Calculations on Zr5Te8 (space group R-3m) with r2SCAN+rVV10 yield a magnetization M of 0.0 Bohr magnetons per atom.
With r²SCAN, we obtain for In2IrEu (space group #63) a magnetization M of 1.7 Bohr magnetons per atom.
Calculations on Al4Co (space group #65) with MS2 yield a volume per atom of 15 Å^3/atom.
Calculations on Zn16AuZr2 (space group #160) with r²SCAN yield a bulk elastic modulus of 115 GPa.
With r2SCAN+rVV10, we obtain for ZrTl2Te3 (space group #12) a calculated energy band gap of 0.3 eV.
With r²SCAN, we obtain for fluorite-type NbH2 a ΔE_f of -0.3 eV atom⁻¹.
Calculations on CuMnO2 (space group C2/m) (ion: O, by: vacancy, directions: 1) with a search for hops corrected in HSE06 (with a learned potential, which alone relaxed some or all structures) yield an E_m(V_O) along the lowest-barrier path (HSE06) of 0.78 eV.
Calculations on the neutral point defect v_Al in Al2SbAs (space group #122) with r2SCAN+rVV10 yield a M_tot(with vacancy) − M_tot(pristine) of 0.00 μ_B.